DFT results

InAuCuBi [P3m1], neutral In-on-Bi antisite, 36-atom cell / HSE06 hybrid DFT / density of states within about 0.4 eV of the Fermi energy: 0.311 states/eV per atom
Ta2Ru3 [I4/mmm] / DFT (PBEsol) / density of states within about 0.4 eV of the Fermi energy: 0.698 states/eV per atom
Rh6HfGe3P [P-6m2, no. 187], Ga-for-Ge substitution, 1 of 9 replaced / optB88-vdW / density of states within about 0.4 eV of the Fermi energy: 0.460 states/eV per atom
ZrHfGe2 [R-3m, no. 166], neutral Hf-on-Zr antisite, simulation box of 28 atoms / r2SCAN meta-GGA / density of states within about 0.4 eV of the Fermi energy: 0.222 states/eV per atom
zeta′-SnAu5, In-for-Sn substitution, 1 of 4 replaced / r2SCAN+rVV10 / density of states within about 0.4 eV of the Fermi energy: 0.269 states/eV per atom
Ti13Si3 [Pmm2] / HSE06 hybrid DFT / density of states within about 0.4 eV of the Fermi energy: 0.660 states/eV per atom
Ni2TiTe3 [P2_1/m, no. 11], Nb-for-Ti substitution, 1 of 4 replaced / r2SCAN+rVV10 / density of states within about 0.4 eV of the Fermi energy: 0.735 states/eV per atom
Ni3TiSi4 [Pm, no. 6], neutral vacant Ti site, simulation box of 32 atoms / mBEEF / density of states within about 0.4 eV of the Fermi energy: 0.477 states/eV per atom
Sn6InNi4 [I-42m, no. 121] / BEEF-vdW / density of states within about 0.4 eV of the Fermi energy: 0.519 states/eV per atom
L12 Pd3Ti / DFT-LDA (remark: doubtful: the average over energy may be far from the value at the Fermi level itself, and can even change the other way) / density of states within about 0.4 eV of the Fermi energy: 0.919 states/eV per atom
Zn6Ni [Cmcm, no. 63] / rVV10 / density of states within about 0.4 eV of the Fermi energy: 0.275 states/eV per atom
chromium gallium carbide MAX phase, W-for-Cr substitution, 1 of 16 replaced / DFT (PBEsol) / density of states within about 0.4 eV of the Fermi energy: 0.881 states/eV per atom
SnAlTi2 [P4/mmm, no. 123], neutral C interstitial, simulation box of 32 atoms / HSE06 hybrid DFT / density of states within about 0.4 eV of the Fermi energy: 0.495 states/eV per atom
Rh3Mg2Ge2 [R-3m, no. 166], neutral vacant Ge site, simulation box of 28 atoms / r2SCAN meta-GGA / density of states within about 0.4 eV of the Fermi energy: 0.427 states/eV per atom
Ta2PdAl3 [P63/mmc] / r2SCAN meta-GGA / density of states within about 0.4 eV of the Fermi energy: 0.365 states/eV per atom
monoclinic BaBiO3 [C2/m], Ti substituting for Bi (site 2 of 2), 1 in 6 / DFT (PBEsol) / density of states within about 0.4 eV of the Fermi energy: 0.129 states/eV per atom